DFT results

at 0 K, r²SCAN predicts that boron nitride (space group P-6m2) has a maximum clamped Pockels coefficient r^S of 4.22 pm/V, a highest clamped EO figure of merit n³r of 38.0 pm/V and a maximum clamped electro-optic figure of merit n³r/ε (ε along the field) of 6.31 pm/V. r²SCAN predicts that Pd2CuH3 (space group R3m) has a density ρ of 8.73 g/cm³, a cohesive energy Ec of 3.21 eV atom⁻¹ and a DOS(EF) of 0.175 per eV per atom.